[DFT-PBEsol] cubic Ta (space group Im-3m, no. 229), Ta-site Mn impurity at the screw dislocation (b = 1/2⟨111⟩), Burgers vector b = 1/2⟨111⟩, ξ = ⟨111⟩, linear defect density of 1 per 8.5 Å: shortest interatomic distance to Mn at the core = 2.64 angstrom, net charge of Mn at the dislocation core from Löwdin population analysis = 0.35 e, separation between the most favourable binding site and the centre of the dislocation core = 5.8 angstrom, excess Voronoi volume of its most stable site in the clean dislocation core = -0.3 %
[RPBE] hexagonal Co (space group P63/mmc, no. 194), substitutional Mn solute on the Co site at the core of a basal-slip ⟨a⟩ edge dislocation, b = 1/3⟨11-20⟩, ξ ∥ ⟨1-100⟩, gliding on (0001), periodic images of the defect 8.7 Å apart along the line: shortest interatomic distance to Mn in the bulk crystal = 2.51 angstrom, Lowdin charge of Mn, bulk = 0.36 e
[DFT-r2SCAN] cubic GaAs (space group F-43m, no. 216), Mn_Ga at the As core of the 90° Shockley partial dislocation, Burgers vector 1/6⟨112⟩, line along ⟨110⟩, glide plane (111), core structure: glide set, with the double-period reconstruction, one defect per 16.0 Å of line: nearest-neighbour distance of Mn in the bulk, charge state -1 = 2.49 angstrom, Lowdin charge of Mn, bulk defect in charge state -1 = 1.06 e, Hirshfeld moment on the Mn atom in the bulk crystal (q = -1) = 4.35 μ_B
[DFT-PBEsol] Ru (space group P63/mmc), Mn on Ru's site at the basal ⟨a⟩ edge dislocation, Burgers vector 1/3⟨11-20⟩, line along ⟨1-100⟩, glide plane (0001), one defect per 9.3 Å of line: shortest interatomic distance to Mn at the core = 2.43 angstrom, net charge of Mn at the dislocation core from Löwdin population analysis = 0.36 e, Hirshfeld μ(Mn), core site = 1.17 μ_B, separation between the most favourable binding site and the centre of the dislocation core = 2.3 angstrom, excess Voronoi volume of its most stable site in the clean dislocation core = -2.1 %
[DFT-PBEsol] Cu (space group Fm-3m), Mn on Cu's site at the 1/2⟨110⟩ edge dislocation, Burgers vector 1/2⟨110⟩, line along ⟨112⟩, glide plane (111), one defect per 8.7 Å of line: shortest interatomic distance to Mn in the bulk crystal = 2.54 angstrom, Lowdin charge of Mn, bulk = 0.20 e, Hirshfeld-projected atomic moment of manganese at a bulk site, away from the dislocation = 3.37 μ_B